DFT results

According to r²SCAN+D3(BJ), monoclinic ordered Al2S1.5Se1.5 in P2/m has a formation energy from the elements of -1.07 eV per atom.
According to PET-OMat-S (machine-learned potential), Ag3CuNi2Sn2 in Amm2 has a G_Hill of 26.79 GPa, a Young's modulus (Voigt–Reuss–Hill average) of 73.80 GPa, a Poisson's ratio (Voigt–Reuss–Hill average) of 0.378, an aggregate compressional wave velocity VP of 3.805 km/s, a vt (polycrystal) of 1.687 km/s and a Debye temperature ΘD from the average sound velocity of 223.2 K.